DFT results

| crystal | space group | case | functional | remark | result |
|---|---|---|---|---|---|
| V₂Sn₃S₁₀ | C2/m | 2D slab, 2L | PBEsol+DMFT | - | maximum PM-phase persistent d-shell moment 0.833 μ_B; largest instantaneous d-electron local moment 1.898 μ_B; mass enhancement m*/m 1.667 |
| Rb₂AgNiF₆ | Fm3̄m | (110) face, thickness t = 11.9 Å | PBEsol+DMFT | - | maximum PM-phase persistent d-shell moment 1.808 μ_B; largest instantaneous d-electron local moment 1.877 μ_B |
| Mg2RhAl3 | R-3m | Ru substituting for Rh, 1 in 4 | PBEsol+DMFT | - | maximum PM-phase persistent d-shell moment 0.076 μ_B; largest instantaneous d-electron local moment 1.347 μ_B |
| gamma-titanium monoaluminide | - | Fe atom occupying an Al lattice site (Fe(Al)), doped with 12.5% iron | PBEsol+DMFT | - | maximum PM-phase persistent d-shell moment 0.909 μ_B; largest instantaneous d-electron local moment 2.027 μ_B |
| Co4PtNi | P6/mmm | (11-20) surface, 8.0 Å film | PBEsol+DMFT | - | maximum PM-phase persistent d-shell moment 1.460 μ_B; largest instantaneous d-electron local moment 1.840 μ_B; mass enhancement m*/m 3.418 |
| TaWCr2 | Fm-3m | (110) surface, 8.6 Å film | PBEsol+DMFT | - | maximum PM-phase persistent d-shell moment 0.561 μ_B; largest instantaneous d-electron local moment 2.109 μ_B; mass enhancement m*/m 1.319 |
| Mn₃CuFe₆Al₆ | C2 | - | PBEsol+DMFT | - | maximum PM-phase persistent d-shell moment 1.333 μ_B; largest instantaneous d-electron local moment 2.400 μ_B; mass enhancement m*/m 1.935 |
| MgLaNiAl | Cmc21 | (110) surface, 4.0 Å film | PBEsol+DMFT | - | maximum PM-phase persistent d-shell moment 0.036 μ_B; largest instantaneous d-electron local moment 0.939 μ_B; mass enhancement m*/m 1.040 |
| MnSbSe2Br | Pnma | - | PBEsol+DMFT | not the ground state | maximum PM-phase persistent d-shell moment 4.838 μ_B; largest instantaneous d-electron local moment 4.855 μ_B |
| HNiOF | R3m | - | PBEsol+DMFT | - | maximum PM-phase persistent d-shell moment 1.904 μ_B; largest instantaneous d-electron local moment 1.928 μ_B |
| V4O9Br | Cm | middle pair | PBEsol+DMFT | doubtful: the result may have an error that comes from the set-up or the analysis | maximum PM-phase persistent d-shell moment 1.697 μ_B; largest instantaneous d-electron local moment 2.159 μ_B |
| Hf₂FeIr | Fm3̄m | Ti atom occupying a Hf lattice site (Ti(Hf)), 1-in-16 replacement | PBEsol+DMFT | - | maximum PM-phase persistent d-shell moment 1.050 μ_B; largest instantaneous d-electron local moment 1.919 μ_B |
| CaNiO₃ | R3̄c | (112̄0) face, thickness t = 5.3 Å | PBEsol+DMFT | - | maximum PM-phase persistent d-shell moment 0.020 μ_B; largest instantaneous d-electron local moment 1.259 μ_B |
| MgCo₂V₂O₈ | C2/m | - | PBEsol+DMFT | - | maximum PM-phase persistent d-shell moment 2.822 μ_B; largest instantaneous d-electron local moment 2.859 μ_B |
| Mn₃Ni₂ | P4/mmm | (001) face, thickness t = 7.6 Å | PBEsol+DMFT | - | maximum PM-phase persistent d-shell moment 3.562 μ_B; largest instantaneous d-electron local moment 3.713 μ_B |
| Cs₃PdH₅ | P4/mbm | neutral He interstitial (Heᵢ), 36-site supercell | PBEsol+DMFT | - | maximum PM-phase persistent d-shell moment 0.021 μ_B; largest instantaneous d-electron local moment 0.664 μ_B |